* bare Co(0001) surface, C atom (bonded to 2 H, C and Al; C-C 1.53 Å, C-Al 1.98 Å) of intact adsorbed AlEt3, surface coverage 1.19 nm⁻²: PBEsol ΔSCF on r²SCAN+rVV10 geometries (remark: not checked against measurements; partly dissociated, with a bond stretched by over 18%; at best metastable, as a reacted form is lower) core-level C 1s binding-energy shift (relative to C bonded to 2 H, C and Al in gaseous AlEt3, after adding the adsorbate-free surface's work function) -0.92 eV
* adsorbate-free β-Si3N4(10-10), C atom (in C2H5Zn; bonded to 3 H and C) of reacted ZnEt2 (split into C2H5Zn (on N) and C2H5 (on Si)), surface coverage 0.76 nm⁻²: PBEsol ΔSCF on r²SCAN+rVV10 geometries (remark: not checked against measurements; other products may be lower) ΔEB(C 1s) versus C bonded to 3 H and C in ZnEt2 vapour -0.50 eV